Q: What does PBE+D3(BJ) give for neutral v_Te (3-fold site) in Sb2SeTe2 (R3m) (35-atom cell, μi = μi(pure element))?
A: The formation energy is 1.60 eV.